Calculated properties

* protolytic elimination of CH$_4$ from SiH(CH$_3$)$_3$ + CH$_3$CH$_2$OH to form SiH(CH$_3$)$_2$(OCH$_2$CH$_3$) in the gas phase: ωB97X-D3(BJ) length of the new silicon–oxygen bond in the first reaction product 1.65 Å, Mayer bond order of the new Si-O bond in the first product 1.12, q_Si (Hirshfeld, product 1) 0.41 e, H-C bond length in the second product (bond formed by the reaction) 1.10 Å, Mayer bond order of the second product's new hydrogen–carbon bond 1.00
* adsorbed AlCl₃ on the Al/Ni-terminated (110) surface of NiAl at a cyclopentadienyl precoverage of 3.7 nm⁻², 1.64 nm² surface supercell: rev-vdW-DF2 (remark: this method missed its lab check on clean surfaces; an adsorbed state may be short-lived; the clean surface's cell may differ in width; it binds differently on the clean surface) E$_{ads}$ − E$_{ads}$(clean surface), positive if weaker 0.52 eV
* initially clean, unterminated 4H-SiC(11$\bar{2}$0) after adsorbing 29.8 nm⁻² of F, reaction F(g) → F(surface), 1.07 nm² cell: HSE06//r2SCAN+rVV10 (remark: r2SCAN+rVV10 missed its lab check on metals; a rebuilt layer, which a real surface needn't reach) ΔE$_r$ averaged over coverage from 0 to this value -4.62 eV
* otherwise H-terminated Si(001)-(2×1), reaction Sb(CH3)3(g) → Sb(CH3)2* + CH3* (dissociative adsorption) at the two atoms of one dimer (bare Si and bare Si), 2.36 nm² cell: RPBE//r2SCAN+rVV10 (remark: r2SCAN+rVV10 missed its lab check on barriers) E$_a$ (from the adsorbed state) 1.30 eV, saddle-point energy relative to the reactant asymptote 0.82 eV, reverse activation barrier E$_a$,r 2.86 eV
* Q³ α-cristobalite SiO$_2$(101) surface (4.9 SiOH nm⁻²), band of the antisymmetric Hf-Cl stretch of Cl bonded to Hf (one mode per cell) at the reacting site before the step O-HfCl3* + tBuOH → O-HfCl2(OtBu)* + HCl (earlier: HfCl4 binds at O-H and loses Cl as HCl), 1.6 nm² cell: r2SCAN+rVV10 (remark: such values missed their lab check in r2SCAN+rVV10; less sure, as it couples to atoms that were held) ω$_{harm}$ 356 cm^-1, harmonic frequency of the deuterated isotopologue (D replacing H) 353 cm^-1
* tungsten sulfide WS$_2$, W primary knock-on atom (PKA), 2H polytype, bonded to 6 S, 150-atom cell at 0 K, at r2SCAN+rVV10's lattice, kicked about 3° off the line of one of its bonds, away from that neighbour, 42° from pointing at a bonded neighbour, 47° from the c axis, on a line that passes 1.3 Å from the S atom 3.8 Å ahead: r2SCAN molecular dynamics (remark: not checked against measurements; from the kinematics of one head-on collision with a free atom) threshold Xe ion energy for any lasting displacement damage 20.3 eV, E$_{min}$ of electrons to transfer E$_d$ (any surviving defect) 885 keV
* the reaction chd* → cyclo[CH2CHCHCHCHCH]* + H* on Ru(0001) precovered with 1.9 chd per nm², 1.59 nm² cell, chd: 1,3-cyclohexadiene: harmonic transition-state theory on RPBE//rev-vdW-DF2 (remark: may be too fast, as any rise to the separated fragments isn't counted; the reactant is unbound in this method, so this means little) decadic logarithm of the forward rate coefficient in s⁻¹ at 200 °C 12.4, decadic logarithm of the forward rate coefficient in s⁻¹ at 300 °C 12.5, decadic logarithm of the forward rate coefficient in s⁻¹ at 400 °C 12.6
* O penetration into IrAl(110) (Al/Ir termination), the most weakly bound atom of an adsorbed layer of 5.9 O atoms/nm² (3 per cell), with the others left on the surface, from its most stable site up to 2.15 Å deep to that 2.15 to 4.3 Å deep: BEEF-vdW on rescaled rev-vdW-DF2 geometries (remark: not checked against measurements; metastable, as a structure with another adatom moved lies lower; the saddle leads to a state with another adatom moved; not the effective barrier, as the route passes a lower minimum that would trap the atom) saddle-point energy relative to the initial site, ZPE not included 1.72 eV
* CO adsorbed on Mo(110) precovered with 8.9 Cl per nm², 1.12 nm² cell: optB88-vdW//rev-vdW-DF2 (remark: the same calculation in rev-vdW-DF2 missed its lab check on clean surfaces) adsorption energy ΔE$_{ads}$ (exothermic negative) -0.97 eV, E$_{ads}$ − E$_{ads}$(clean surface), positive if weaker 0.93 eV
* Ge, iron in an interstitial position (Fe$_{\mathrm{i}}$), at the measured lattice, charge +1, spin 3/2, about C3v symmetry, nucleus: Ge with 4 Ge at 2.44 to 2.49 Å and 1 Fe at 2.92 Å, 2.92 Å from the atom with the most spin, mean of 3 alike: HSE06 (remark: the isotropic part lacks core polarization) principal HFCC A(⁷³Ge), smallest in magnitude -2.81 MHz, ⁷³Ge A-tensor principal component (second largest in magnitude) -3.25 MHz, ⁷³Ge A-tensor eigenvalue of largest magnitude -3.47 MHz
* amorphous In-Ga oxide (In:Ga = 2:1), O atom (bonded to 2 In and 1 Ga; 3.99 Å from the defect) (the higher in shift of 2 such) at an O vacancy holding one H (charge -1; as H on metal; the missing O was bonded to 4 In; nearest metals In at 2.0 Å, In at 2.2 Å, In at 2.4 Å, In at 2.6 Å and Ga at 3.4 Å): r2SCAN (remark: not checked against measurements; a learned potential made the glass; it may ionize in a larger cell; metals trap two of the electrons, and in HSE06 such forms are almost never as stable as charge +1; includes a lasting rearrangement of the glass; without the cell's charged background, about 0.2 eV higher per unit of positive charge; with the core hole its sign may differ) O 1s XPS binding energy shift (initial-state approximation) referenced to the mean of all O sites in the defect-free film 0.27 eV, O 1s binding energy shift in the initial-state approximation, relative to the same atom without the defect -0.06 eV
* Si$_2$Cl$_6$ on bare La$_2$O$_3$(0001) in its hexagonal polymorph, coverage 0.83 per nm², reacted: split into Si2Cl4 (on La and O) and 2 × Cl (on La), 2 Si-Cl bonds opened: r2SCAN+rVV10 (remark: not checked against measurements; other products may be lower) adsorption energy of the reacted state relative to the gas-phase molecule (negative if exothermic) -4.63 eV
* adsorbate-free Ta (110) facet, surface Ta atom (bonded to 2 H and 10 Ta, and to 2 C of the adsorbate; 0.2 Å above the adsorbate-free surface's top heavy atom) beside reacted C2H4 (split into C2H2 (on Ta) and 2 × H (on Ta)), coverage 0.81 per nm²: RPBE ΔSCF on r2SCAN+rVV10 geometries (remark: other products may be lower) BE(Ta 4f7/2) relative to the Fermi edge with single-line experimental calibration 22.34 eV, Ta 4f7/2 binding energy shift relative to the substrate peak 0.78 eV
* bare β-Si3N4(0001), C atom (bonded to 3 H and N; C-N 1.44 Å; one of 2 alike) of intact adsorbed Ti(NMe2)4, coverage 0.67 per nm²: HSE06 ΔSCF on r2SCAN+rVV10 geometries (remark: not checked against measurements; the surface is metastable, as it has a lower form; at best metastable, as a reacted form is lower) C 1s core-level shift referenced to C with 3 H neighbours and one N neighbour in Ti(NMe2)4 vapour, averaged over 8 such atoms 1.85 eV
* HfO$_2$/SiO$_2$ dielectric stack on the (001) surface of Si$_{0.75}$Ge$_{0.25}$ constrained in plane to the Si lattice constant, O atom (bonded to 2 Si at 1.66 Å with an angle of 157°; 1.4 Å from the defect's centre; 0.3 Å into the Si0.75Ge0.25 from the Si0.75Ge0.25/SiO2 interface at the channel's upper face) at a Si vacancy (charge -2; 1.7 Å into the Si0.75Ge0.25 from the Si0.75Ge0.25/SiO2 interface at the channel's upper face) in a stack: r2SCAN ΔSCF on HSE06 geometries (remark: atoms' shifts narrowly missed their lab check; one small model of the interface; the alloy is an ordered stand-in; atoms move off their sites; includes this model's interface dipole) O 1s XPS chemical shift from the mean line inside the amorphous SiO$_2$ on the top face of the channel in the defect-free stack -1.85 eV
* the reaction RhCp(CO)2* + O* → Rh(CO)2* + cyclo[CH(O)CHCHCHCH]* on Rh(100): r2SCAN+rVV10//rev-vdW-DF2 (remark: the same calculation in rev-vdW-DF2 missed its lab check; an adsorbate's ring lies on the surface, and has nearly left its metal; the path's real top is probably higher; only an estimate, as no saddle converged) E$_a$ relative to separately adsorbed reactants 1.14 eV
* polar orthorhombic Hf$_{0.5}$Zr$_{0.5}$O$_2$ (space group 29) with cation-site Sr at 6.25% and compensating O vacancies on 3.12% of the O sublattice, (001) film at -2% biaxial strain, one quasi-random Hf15Zr15Sr2O62 cell, lowest unconstrained path found for polarization reversal in 32 formula units: LDA (remark: not checked against measurements; the path passes a structure below both polar states) polarization switching barrier 13.2 meV per formula unit
* amorphous Ga$_2$O$_3$, Ga atom (bonded to 4 O; 3.53 Å from the defect) at an O vacancy with one H 2.3 Å away (charge -1; as H on metal; the missing O was bonded to 3 Ga; the metals nearest to the vacant site are Ga at 1.0 Å, Ga at 1.7 Å, Ga at 3.0 Å, Ga at 3.5 Å and Ga at 3.6 Å): LAK on r2SCAN geometries (remark: such values missed their lab check; a learned potential made the glass; metals trap two of the electrons; includes a lasting rearrangement of the glass) C_Q (e²qQ/h) of ⁷¹Ga 11.5 MHz
* a-GaZnO (Ga:Zn = 2:1), Ga atom (with a share of the trapped electrons; neighbours O at 1.87, 1.91 and 1.91 Å; nearest metal Ga at 2.52 Å; 2.47 Å from the defect) at interstitial H (charge -1; as a hydroxyl; nearest metals Zn at 2.3 Å, Ga at 2.5 Å, Ga at 3.1 Å, Zn at 3.4 Å and Ga at 3.4 Å): r2SCAN (remark: a learned potential made the glass; metals trap two of the electrons) change in s-orbital occupation in the atomic sphere relative to the same atom in the defect-free structure 0.06
* pristine (001) facet of m-HfO$_2$, Cl atom (bonded to 2 Hf of the surface; Cl-surface Hf 2.51 to 2.79 Å) of reacted Si2Cl6 (split into Cl4Si2 (on O) and 2 × Cl (on Hf)), coverage 0.95 per nm²: HSE06 ΔSCF on r2SCAN+rVV10 geometries (remark: its lab check passed, but had no case like this; the surface is metastable, as it has a lower form; other products may be lower) binding energy E$_b$ of the chlorine 2p3/2 level with respect to the vacuum level of the surface without adsorbates (calibrated to one measured line) 204.90 eV
* Si–O bond-breaking step in the wet etching of SiO$_2$ (modeled by the SiF$_3$-OSi(OH)$_3$ cluster) by CH3COOH(aq), 3 further explicit waters, etchant at 1 mol/L, associative path: ωB97M-V/C-PCM//B3LYP-D4 (remark: this method missed its lab check) Gibbs free energy barrier at 25 °C (largest rise from the reactants or any preceding minimum) 61.9 kJ mol⁻¹, log10 of the Eyring rate constant per bond (s⁻¹) at 25 °C and 1 M etchant 1.9
* O vacancy in amorphous In2O3 (in cells of 150 atoms), mean over sites: DD-PBE0 (remark: a learned potential made the glass; not checked against measurements; leaves out sites that trap nothing, so probably too deep for the whole film; some of its traps are shallow in r2SCAN, and may ionise in a larger cell) (2+/0) CTL below the CBM -0.73 eV, position of the +2/0 charge-state transition below the conduction band bottom, once each charge state has taken any downhill hop -0.85 eV
* wet-etch scission of the Si-O linkage of the low-k or silane-monolayer model cluster Si(C(CH$_3$)$_3$)(OH)$_2$-OSiH$_3$ by HF$_2$⁻, 3 further explicit waters, etchant at 1 mol/L, associative path: r2SCAN-D4/SMD//B3LYP-D4 (remark: this method missed its lab check; the change with temperature is unreliable) log10 of the Eyring rate constant per bond (s⁻¹) at 80 °C and 1 M etchant 1.4
* pre-reaction complex of the gas-phase protolysis Ta(CH$_3$)$_2$(NH$_2$)Cl$_2$ + NH$_3$ → Ta(CH$_3$)(NH$_2$)$_2$Cl$_2$ + CH$_4$, singlet: ωB97M-V//ωB97X-D3(BJ) (remark: not checked against measurements) ΔH(298 K) relative to separated reactants -67.3 kJ mol⁻¹
* reaction SiH2Cl2* → SiH2Cl* + Cl* on Si-terminated C54-TiSi2(111) precovered with 3.9 (Cp) per nm², 1.82 nm² cell: RPBE//rev-vdW-DF2 (remark: the layer has a lower arrangement that the search missed; the barrier may be too high, as the path starts above the reactants' lowest state; only an estimate, as no saddle converged; it binds differently on the clean surface; the clean surface's cell may differ in width; the clean surface's value is doubtful; further bonds break past the saddle) ΔE$_a$,app (covered − clean), with gas-phase reference states 1.17 eV
* Zn_Hf defect near the interface between amorphous HfO$_2$ and the amorphous InGa$_3$Zn$_2$O$_8$ beneath it, 0.1 Å into the amorphous InGa3Zn2O8 from interface 1, at a site bonded to 6 O: HSE06 (remark: one site in one model) net spin moment, q = +1 1 Bohr magnetons, shortest bond length of the Zn atom, to O, charge state +1 2.010 Å, atomic charge of Zn in the intrinsic atomic orbital basis, charge state +1 1.50 e, max. Hirshfeld spin per atom (O, q = +1) 0.56 Bohr magnetons
* interstitial O near the interface of amorphous Al2O3 on amorphous InGa3Zn2O8, 2.2 Å into the amorphous InGa3Zn2O8 from interface 1, bonded to 1 Al + 1 In + 1 Zn at charge +2, bonded to 2 Al + 1 Ga + 1 Zn at charge -2: HSE06 (remark: one site in one model; the defect moves or rebonds away from this site; this method missed its lab check) Fermi contact coupling of 17O at the atom carrying the most spin, charge state +2 -41.0 MHz
* unsaturated bond on a Si atom bonded to three O atoms, close to the interface of SiO$_2$ on Si$_{0.5}$Ge$_{0.5}$(001) strained to match Si, 3.6 Å into the amorphous SiO2 from interface 2, total charge 0, reaction: Si-H + H2O → Si-OH + H2: r2SCAN + transition-state theory with a kT/h prefactor (remark: one path at one site in one model; an end point may not be fully relaxed; not checked against measurements) log10(k$_{forward}$ [s⁻¹]), ZPE included, at 125 °C -4.3, log10(k$_{forward}$ [s⁻¹]), ZPE included, at 400 °C 3.0
* surface reaction cyclo[CH(SiI$_2$)CHCHCHCH]* → (Cp)* + SiI$_2$* over the (110) surface of tetragonal MoSi$_2$, Mo/Si-terminated: RPBE//rev-vdW-DF2 forward activation barrier from the adsorbed reactant 1.01 eV
* bare Nb(110), ordered monolayer of the phosphonic acid C12H27O3P (R-PO(OH)2 → RPO3H* + ½ H2, R = dodecyl): BEEF-vdW on rev-vdW-DF2 geometries (remark: this kind of calculation missed its lab check) packing density with the lowest energy per molecule among 3.72, 4.34 and 5.21 3.72 molecules/nm²
* GaN(0001), with OH on three in four of the top Ga atoms and H2O on the rest, surface O atom (bonded to 2 H and Ga; donating 2 H bonds to O; level with the adsorbate-free surface's top heavy atom; one of 2 alike) beside reacted MoF6 (turned into F6MoO (with O from the slab, on Ga)), coverage 0.95 per nm²: r2SCAN on r2SCAN+rVV10 geometries (remark: the slab has an unscreened polarization field; the surface is metastable, as it has a lower form; other products may be lower) ground-state QTAIM charge of O -1.34 e, final-state Bader charge of O, including the core-hole charge -0.84 e
* gaseous TiF3(NMe2), name: (dimethylamido)trifluorotitanium: G0W0@ωB97X-D3(BJ)//ωB97X-D3(BJ) (remark: not checked against measurements) ionisation energy of occupied level 7, counted from the highest, degenerate levels grouped 14.7 eV, ionisation energy of occupied level 8, counted from the highest, degenerate levels grouped 15.1 eV, ionisation energy of occupied level 9, counted from the highest, degenerate levels grouped 15.6 eV, ionisation energy of occupied level 10, counted from the highest, degenerate levels grouped 15.9 eV, ionisation energy of occupied level 11, counted from the highest, degenerate levels grouped 16.2 eV, ionisation energy of occupied level 12, counted from the highest, degenerate levels grouped 16.4 eV